## 3C-SiC, O–vacancy defect pair (OC–VSi), 3C structure, net charge 0, electron spin 1, approximate point group C3v
r2SCAN on HSE06 geometries results
net spin on all the C atoms: 1.93 electrons
net spin on all the O atoms: 0.00 electrons
net spin on all the Si atoms: 0.07 electrons